DFT results

Within r²SCAN+rVV10, monoclinic Cu5InSe4 (space group Pc) is found to have an E_f of -0.3 eV atom⁻¹.
Within DFT-r2SCAN, orthorhombic Co13Ga3 (space group Amm2) is found to have an E_f of 0.0 eV atom⁻¹.
VCu (space group Cmme) was studied in DFT-r2SCAN, where its atomic volume equals 12 Å^3/atom.
Within DFT-r2SCAN, rhombohedral Tl3CdNi4O14 (space group R-3m) is found to have an atomic volume of 11 Å^3/atom.
Within r²SCAN+rVV10, orthorhombic Na2CuP (space group Cmcm) is found to have a shear modulus of elasticity of 24 GPa and an elastic modulus of 61 GPa.
tetragonal BaZnO (space group P4/nmm) was studied in DFT-r2SCAN, where its N(E_F) equals 0.10 per eV per atom.
BaFe2S4 (space group Fddd) was studied in DFT-r2SCAN, where its total magnetic moment per atom equals 0.0 μB/atom.
Within HSE06 with spin-orbit coupling, monoclinic BeGe2Sb2 (space group C2/m) is found to have a HSE06+SOC band gap of 0.10 eV and an E_inv (HSE06, negative for inverted bands) of 0.24 eV.
Within DFT-r2SCAN, hexagonal CaBe3O4 (space group P-62c) is found to have an E_f of -3.0 eV atom⁻¹.
Ba3H5 (space group P63/mcm) was studied in DFT-r2SCAN (remark: the magnetic order is undecided), where its total magnetic moment per atom equals 0.1 μB/atom.
The (101) surface plane of orthorhombic FeNiSi (space group Pnma) was studied in DFT-r2SCAN, where its vacuum work function equals 4.5 eV.
orthorhombic Li2Pt5Al (space group Immm) was studied in DFT-r2SCAN, where its E_f equals -0.7 eV atom⁻¹.
trigonal LiZnIn3Bi4 (space group P3m1) was studied in r²SCAN+rVV10, where its E_f equals 0.0 eV atom⁻¹.
Within DFT-r2SCAN, orthorhombic NiMoO3 (space group Cmcm) is found to have a calculated bandgap of 1.1 eV.
Within DFT-r2SCAN, monoclinic Y3Rh2Sb3 (space group P21/m) is found to have an E_f of -1.2 eV atom⁻¹.
tetragonal LiScO2 (space group I41/amd) was studied in DFT-HSE06, where its calculated bandgap equals 5.8 eV.